* clean C54-TiSi2(001) slab, N atom (bonded to C and Ta) of intact adsorbed Ta(NtBu)(NEt2)3, adsorption density 0.64 nm⁻²: PBEsol ΔSCF on r2SCAN+rVV10 geometries (remark: its lab check passed, but had no case like this; the thin slab distorts; the surface is metastable, as it has a lower form; partly dissociated, with a bond stretched by over 18%; at best metastable, as a reacted form is lower; a bond of the surface opens) core-level N 1s binding energy (from the Fermi level, calibrated to one measured line) 397.12 eV
* elementary step AlH3* → AlH2* + H* on the Al/Cu-terminated θ-CuAl2(101) surface: rev-vdW-DF2 Al-H distance in the transition state (breaking bond) 2.49 Å, magnitude of the transition state's imaginary frequency (rigid slab) 34 cm-1, net Bader charge on the adsorbate in the transition state -0.36 e, zero-point correction to the forward barrier -0.05 eV
* InAlP2 (space group P-4m2) in which Be replaces 3.12% of the Al atoms (3.4×10²⁰ cm⁻³), ordered alloy, neutral dopants in a periodic supercell, undoped r2SCAN lattice parameters, without SOC: LAK on r2SCAN geometries (remark: not checked against measurements) Fermi level below the valence band edge (undoped host with as many holes in rigid bands) 0.142 eV, density of states at the Fermi level (undoped host with as many holes in rigid bands) 4.5e+21 per eV per cm³
* aqueous equilibrium [Sn(H2O)5]²⁺ + I⁻ ⇌ [SnI(H2O)5]⁺: ωB97M-V/SMD//B3LYP-D4 with 12 explicit outer waters plus a DLPNO-CCSD(T) correction found without them (remark: the same calculation in ωB97M-V/SMD missed its lab check; the method's mean absolute error on like measurements is 2.3 log units) log10 of the binding constant at 25 °C -2.6
* the reaction HCOOH* → COOH* + H* on Rh(111) precovered with 1.3 hfac per nm², 1.57 nm² cell, hfac: hexafluoroacetylacetonate: rev-vdW-DF2 C-H distance in the transition state (breaking bond) 1.21 Å, magnitude of the transition state's imaginary frequency (rigid slab) 128 cm-1, net Bader charge on the adsorbate in the transition state -0.11 e, zero-point correction to the forward barrier -0.08 eV
* diamond cubic Si in Fd-3m, Al on Si's site next to In on Si's site, net spin 0 μB at charge 0 and 1 μB at charge -1: HISS (remark: this method missed its lab check) transition level above valence band (0/-1) 0.78 eV, transition level below conduction band (0/-1) 0.64 eV
* near-interface C dangling bond (Si3 backbonds) + SH, SiO2 on polar 4H-SiC, interface 2 (SiO2 on the carbon face, (000-1), of 4H-SiC), 1.0 Å into the 4H-SiC: HISS (remark: one site in one model; the site was built around H, so may be tight; a lower structure may be missing; its depth differs with its charge; not checked against measurements) passivation reaction energy (negative if exothermic) exchanging atoms with orthorhombic S8 and H2 molecules (Fermi level at mid-gap of 4H-SiC) 0.33 eV, passivation reaction energy (negative if exothermic) from H2S, releasing 1/2 H2 (Fermi level at mid-gap of 4H-SiC) 0.83 eV
* bare monoclinic HfO2(-111), reaction AlMe2* → AlMe* + Me* (further dissociation; following AlMe3 → AlMe2* + Me*; the grafted Al is bonded to two O of the surface), 1.31 nm² cell: transition-state theory on r2SCAN+rVV10 (remark: not checked against measurements) log10 of the rate constant of crossing the barrier in s⁻¹ (100 °C) 1.3, log10 of the rate constant of crossing the barrier in s⁻¹ (200 °C) 3.6, log10 of the rate constant of crossing the barrier in s⁻¹ (300 °C) 5.1, log10 of the rate constant of crossing the barrier in s⁻¹ (400 °C) 6.2
* WC in P-6m2, P migration by the interstitial mechanism, at rest P takes a site of C and pushes that atom out: PBEsol on rescaled r2SCAN geometries (remark: not checked against measurements; the small cell strains the interstitial, raising its energy; the small cell strains the saddle, raising its energy; one hop wasn't confirmed by a DFT saddle, so a barrier may be higher) migration barrier for diffusion in three dimensions (without zero-point energy) 4.66 eV, migration barrier for diffusion in three dimensions (with zero-point energy from r2SCAN) 4.65 eV
* amorphous indium gallium zinc oxide with an atomic ratio of In:Ga:Zn = 2:3:1, Ga atom (bonded to 5 O at 1.85 to 2.03 Å), defect-free, melt-quenched sample 3: HSE06 on r2SCAN geometries (remark: such values missed their lab check; a learned potential made the glass) quadrupole coupling C_Q of ⁷¹Ga 20.4 MHz
* dehydrated amorphous SiO2 with strained, exposed Si sites and 1.4 free OH/nm², C atom (bonded to 3 H and N; C-N 1.45 Å; one of 3 alike) of intact adsorbed Hf(NEtMe)4, adsorption density 0.69 nm⁻²: PBEsol ΔSCF on r2SCAN+rVV10 geometries (remark: not checked against measurements; one small patch, and a learned potential made the glass; the surface is metastable, as it has a lower form; at best metastable, as a reacted form is lower) core-level C 1s binding-energy shift (relative to C bonded to 3 H and N in gaseous Hf(NEtMe)4, a mean over 4 such atoms) 0.29 eV
* (110) face of germanium capped with hydrogen atoms, neutral Ga atom on Ge's site, lateral cell area of 1.36 nm²: rev-vdW-DF2//r2SCAN+rVV10 (remark: r2SCAN+rVV10 missed its lab check) segregation energy from the sixth atomic layer to the top atomic layer (negative if favourable) 0.21 eV, segregation energy from the sixth atomic layer to the second atomic layer (negative if favourable) 0.08 eV, segregation energy from the sixth atomic layer to the third atomic layer (negative if favourable) 0.04 eV, segregation energy from the sixth atomic layer to the fourth atomic layer (negative if favourable) 0.00 eV, segregation energy from the sixth atomic layer to the top atomic layer, with that site's H gone to the gas as ½ H2 (negative if favourable) 0.15 eV
* amorphous ZnSnO3, reaction Zn-O + HCl → Zn-Cl + H-O of one molecule with one Zn-O bond, mean over 2 typical bonds: r2SCAN+rVV10 (remark: this method missed its lab check on reaction energies; a learned potential made the glass; the search is unsure in glasses with a metal; many such bonds gave no path; at some sites the attacked bond doesn't fully break; at some sites the energy may include a settling of the glass) reaction energy (from the free gas and the empty glass, negative if favourable) 0.54 eV
* cubic BN (F-43m) doped with Cd on 6.25% of the B sites (5.3×10²¹ cm⁻³), neutral dopants in a periodic supercell, undoped r2SCAN lattice parameters, without SOC: r2SCAN (remark: not checked against measurements; its carriers are neither clearly free nor bound; the valence band edge is ill-defined) calculated mean energy of the lowest minority-spin impurity band in the gap (above the valence band edge) 0.19 eV, calculated bottom of the lowest minority-spin impurity band in the gap (above the valence band edge) -0.02 eV, calculated top of the lowest minority-spin impurity band in the gap (above the valence band edge) 0.94 eV, filling of the lowest minority-spin impurity band in the gap 96 %, share on Cd of the lowest minority-spin impurity band in the gap 25 %, share on Cd's neighbors of the lowest minority-spin impurity band in the gap 47 %
* bare Cu2O(111) surface, surface Cu atom (bonded to O, and to O of the adsorbate; 0.6 Å below the adsorbate-free surface's top heavy atom) beside intact adsorbed iPrOH, adsorption density 0.81 nm⁻²: r2SCAN on r2SCAN+rVV10 geometries (remark: another termination may be more stable; the surface is metastable, as it has a lower form; includes a rearrangement of the slab) Bader charge of Cu (ground state) 0.56 e, Bader charge of Cu (with the core hole, counting its charge) 1.14 e
* amorphous Ga-Zn oxide (Ga:Zn = 2:1), Ga atom (bonded to 4 O; 3.76 Å from the defect) at interstitial H (charge +1; as a hydroxyl; nearest metals Ga at 2.3 Å, Ga at 2.4 Å, Ga at 2.6 Å, Zn at 2.6 Å and Zn at 3.0 Å): LAK on r2SCAN geometries (remark: such values missed their lab check; a learned potential made the glass) quadrupole coupling C_Q of ⁷¹Ga 17.5 MHz